OH adlayer/TiSi(210) (Si-terminated, b < c < a), surface cell area 0.97 nm²
functional: r²SCAN+rVV10//rev-vdW-DF2
remark: not checked against measurements; the surface itself rearranges
mean reaction energy per adsorbate for forming the adlayer from H2O(g) and H2(g), at 16.4 nm⁻²: -0.96 eV

an adlayer of (CH3)3CN on Mo(111), 1.55 nm² cell
functional: RPBE//rev-vdW-DF2
remark: not checked against measurements; a forced packing, past saturation
average formation energy per adsorbate at a coverage of 5.8 nm⁻², relative to gas-phase CH4, NH3 and H2: 5.80 eV

an adlayer of atomic Ni on Si-terminated NiSi2(111), 1.15 nm² cell
functional: r²SCAN+rVV10//rev-vdW-DF2
remark: not checked against measurements
average formation energy per adsorbed species at 0.9 per square nanometre, referred to solid nickel: -0.28 eV
average formation energy per adsorbed species at 2.6 per square nanometre, referred to solid nickel: -0.32 eV

an adlayer of CH2CHCH2 on Ru(0001), 1.02 nm² cell
functional: RPBE//rev-vdW-DF2
mean reaction energy per adsorbate for forming the adlayer from CH4(g) and H2(g), at 1.0 nm⁻²: 3.03 eV
mean reaction energy per adsorbate for forming the adlayer from CH4(g) and H2(g), at 2.0 nm⁻²: 3.03 eV
mean reaction energy per adsorbate for forming the adlayer from CH4(g) and H2(g), at 2.9 nm⁻²: 3.10 eV
mean reaction energy per adsorbate for forming the adlayer from CH4(g) and H2(g), at 3.9 nm⁻²: 3.23 eV
mean reaction energy per adsorbate for forming the adlayer from CH4(g) and H2(g), at 4.9 nm⁻²: 3.68 eV
mean reaction energy per adsorbate for forming the adlayer from CH4(g) and H2(g), at 5.9 nm⁻²: 4.07 eV